Simulation summary

Within DFT (PBEsol), TiRu4Ge3 [I4/mmm] is found to have an electronic density of states near the Fermi level (within about 0.2 eV) of 0.135 states/eV per atom, a G<sub>Hill</sub> of 86.03 GPa, a Young's modulus E in the Hill approximation of 230.8 GPa, a stiffness matrix element C11 of 368.6 GPa, a stiffness matrix element C12 of 206.4 GPa and a stiffness matrix element C13 of 153.4 GPa.

Within rVV10, CrSeBr (chromium selenide bromide) [#12] (keeping the CrTeBr lattice) is found to have an electron effective mass of 0.56 mₑ.